## Ba3Sc4O9 [R-3m]
SevenNet-0 (machine-learned potential) results
cell volume per atom: 14.8 Å^3/atom

## tetragonal Fe₃GaAl₂ [P4/mmm], ε_biax = -2.4% in the (001) plane
GGA-PBEsol results
cell parameter a: 2.782 Å
c-axis lattice parameter: 8.775 Å
crystal density: 7.118 g/cm3
mean NN distance: 2.444 Å
shortest Ga nearest-neighbour distance: 2.448 Å
longest Ga bond length in the first coordination shell: 2.448 Å

## trigonal ordered Mg₀.₂₅Cd₀.₅Hg₀.₂₅Te [P3m1]
HISS+SOC results
calculated band-gap energy: 1.16 eV

## HfPd [P21/m]
HSE12s results
cell volume per atom: 18.6 Å^3/atom

## SrH2PbO2Br2 [Cm]
GGA-PBEsol results
cell volume per atom: 18.9 Å^3/atom

## CsH2I [Pmmn], +0.8% biaxial strain in the (001) plane
r²SCAN results
softest optical mode frequency at q = 0 (negative if unstable): -167.7 1/cm
direction-averaged optical dielectric constant: 2.633
direction-averaged n(0): 1.623

## LiSbTe2 [R-3m]
PET-OMAD-S+D3(BJ) (machine-learned potential) results
remark: without LO-TO splitting
maximum zone-center phonon frequency (no LO-TO splitting): 269 1/cm

## tetragonal B₂PAs [P4̄m2]
r²SCAN results
ε_s: 9.2

## cubic Ba₂MnTeO₆ [Fm3̄m]
HSE results
remark: not the ground state
net magnetic moment μ: 0.50 μ_B/atom

## CuCo2Ni2 [C2/m]
GGA-PBEsol results
cell volume per atom: 10.5 Å^3/atom

## rhombohedral MgBiO₃ [R3̄]
HISS results
remark: without LO-TO splitting
maximum zone-center phonon frequency (no LO-TO splitting): 669 1/cm

## hexagonal TaS [P6̄m2]
r2SCAN-L results
cell volume per atom: 15.5 Å^3/atom